Simulation summary

Within HSE, Bi2O5 [C2/c] is found to have a calculated band-gap energy of 0.37 eV.

Rb2LiAlF6 [Fm-3m] was studied in r²SCAN, where its net spin moment equals 0.00 μB per atom.

Zn₂SnP₂Te [I4̄m2] was studied in HSE06 with spin-orbit coupling where it matters, where its CBM effective mass equals 0.16 m0.

CuRuO₂ [P2₁/m] was studied in r2SCAN+U, where its mass density equals 7.18 g/cm³ and its decomposition energy (negative if stable) equals 112 meV atom⁻¹.

Within r2SCAN+rVV10, CsGe2Cl5 [Pmn21] is found to have a ΔEf of -1.34 eV atom⁻¹.

Within r2SCAN+rVV10, InGaN₂ [Pmc2₁] (temperature: 300) is found to have a largest principal value of the r2SCAN BTE lattice thermal conductivity tensor at room temperature of 88.94 W/m·K, an isotopically pure average lattice thermal conductivity at room temperature (r2SCAN, BTE) of 77.26 W/m·K, a Γ_4ph/Γ_total of heat-carrying phonons at room temperature (r2SCAN, BTE) of 5.0 %, a r2SCAN BTE mean free path Λ50 at 50% thermal conductivity accumulation at room temperature of 244.1 nm, a phononic thermal conductivity κph parallel to the crystallographic a axis at room temperature from the BTE at the r2SCAN level of 88.94 W/m·K and a BTE-calculated b-direction phonon thermal conductivity κph at room temperature in r2SCAN of 62.52 W/m·K.

Within r2SCAN+U, CuZnO₂ [C2] is found to have a K0 of 132 GPa.

the Cs₂Hf₆O₁₃ (010) surface [C2/m] was studied in r²SCAN, where its surface formation energy equals 0.91 J/m2.

Within Boltzmann equation in r2SCAN, KNaMgBr₂Cl₂ [Pnma] (temperature: 300) is found to have a mean fractional phonon linewidth at room temperature from r²SCAN Boltzmann transport calculations of 9.43 %.

Within HSE, Y₃Au₃Bi₄ [R3m] is found to have a calculated band-gap energy of 0.00 eV.

Sc₆WO₁₂ [R3̄] (temperature: 300) was studied in Boltzmann equation in PET-MAD, on a structure that the potential relaxed and DFT didn't, where its average κL at room temperature (MLIP, BTE) equals 7.36 W/m·K, its lattice contribution to the thermal conductivity at room temperature, maximum over all directions (Boltzmann transport, machine-learnt potential) equals 7.75 W/m·K, its min. principal κL (300 K, BTE, MLIP) equals 6.59 W/m·K, its max-to-min anisotropy ratio of the phonon thermal conductivity at room temperature from BTE calculations with a machine-learned force field equals 1.18, its average isotopically pure lattice thermal conductivity at room temperature (BTE, machine-learning potential) equals 7.37 W/m·K and its average phonon linewidth as a percentage of frequency at room temperature from a BTE calculation with a machine learning potential (MLP) equals 1.79 %.

Within r²SCAN, Cu₅Te₄ [P3̄m1] is found to have a mean atomic volume of 22.3 Å3/atom.

Within r2SCAN+rVV10, PtGe₂S₂ [R3̄] is found to have a mean atomic volume of 19.7 Å3/atom.

Within Boltzmann equation in r2SCAN+U, Rb2CuOsO6 [I4/mmm] (temperature: 300) (remark: without scattering by spins) is found to have a Tr(κph)/3 at room temperature from the phonon Boltzmann equation at the r2SCAN+U level of 3.50 W/m·K, a lattice thermal conductivity κl along the lowest-conductivity direction, calculated with r²SCAN+U at room temperature of 1.12 W/m·K and a maximum-to-minimum directional phonon thermal conductivity ratio at room temperature from r²SCAN+U of 4.2.

Ba₆ZrO₈ [Fm3̄m] was studied in HSE, where its calculated direct band gap equals 4.00 eV and its calculated E_gap with SO coupling equals 3.92 eV.

Within r2SCAN+rVV10, Ra₇BaPd₂Te₂ [P3m1] is found to have a mean atomic volume of 52.4 Å3/atom.

BaSnO₂ [P2₁/c] was studied in r²SCAN, where its K0 equals 52 GPa.

LaBiZnThO₃ [P4/nmm] (temperature: 300) was studied in Boltzmann equation in PET-MAD, on a structure that the potential relaxed and DFT didn't, where its relative coherence contribution to the lattice thermal conductivity at room temperature (BTE, machine-learned potential) equals 8.44 %, its 4ph share of the total scattering rate of heat-carrying phonons at room temperature (phonon BTE with an ML potential) equals 7.2 %, its phonon MFP at 50% of cumulative κL at room temperature from the Boltzmann transport equation with an MLIP equals 4.6 nm, its phonon thermal conductivity along a at room temperature from the BTE with MLIP force constants equals 3.26 W/m·K, its lattice contribution to the thermal conductivity along b at room temperature (Boltzmann transport, ML interatomic potential) equals 3.26 W/m·K and its c-axis κ_lat at room temperature from Boltzmann transport with a machine-learned force field equals 0.86 W/m·K.

Within r²SCAN, Ca2HgAsP [Cmc21] is found to have a ΔEf of -1.00 eV atom⁻¹.

Within r2SCAN+rVV10, K₂Li₂Ba₄Ag₄Po₃Te₉ [Imm2] is found to have a K0 of 33 GPa.

Sr₂MgNiMn₄O₁₂ [C2/m] was studied in r²SCAN (remark: the magnetic order is undecided), where its maximum magnetic moment on an individual atom equals 2.54 μB, its saturation magnetisation μ_0M_s equals 0.09 T and its energy gain of the FM state over the most stable alternative spin configuration equals -17 meV per magnetic atom.

Within r²SCAN, FeCo2B3 [Cmcm] is found to have a mass density of 7.39 g/cm³, a decomposition energy (negative if stable) of 41 meV atom⁻¹, an E_coh of 5.69 eV atom⁻¹ and a density of states at the Fermi energy of 0.37 per eV per atom.

Within r2SCAN's bands fitted to HSE06's (with spin-orbit coupling), pyrite-type MgTe₂ [Pa3̄] (temperature: 600, bands: hse06, doping: 21) is found to have a bandgap of the input band structure (HSE06 with spin-orbit coupling, negative if the bands overlap) of 1.78 eV.

PtSiS [Pmn2₁] was studied in r2SCAN+rVV10, where its net spin moment equals 0.00 μB per atom.

Within HSE, Sc₂CO [Fd3̄m] is found to have a calculated band-gap energy of 0.58 eV.

InAlO3 [R3c] was studied in r²SCAN, where its mean atomic volume equals 10.2 Å3/atom.

Within GGA-PBEsol, Y₂BC₂ [I4/mmm] is found to have a mean atomic volume of 14.0 Å3/atom.

Within r²SCAN, the spinel MgCo₂O₄ (210) surface (no spin) (remark: may be polar) is found to have a surface formation energy of 2.49 J/m2.

ScWB₄ [Cmmm] (temperature: 600, bands: hse06) was studied in Boltzmann transport at a constant relaxation time (r2SCAN's bands fitted to HSE06's, with spin-orbit coupling), where its Seebeck coefficient S at 600 K and zero doping equals -52 μV/K.

Within r2SCAN+U, CdMnO2 [I-42d] is found to have a mass density of 5.62 g/cm³ and a decomposition energy (negative if stable) of 57 meV atom⁻¹.

Within r2SCAN+rVV10, LuZr₂Ti₃CuTe₂ [Amm2] (remark: the magnetic order is undecided) is found to have a net spin moment of 0.00 μB per atom.

TlMnO₂ [P1̄] was studied in r2SCAN+U, where its K0 equals 28 GPa.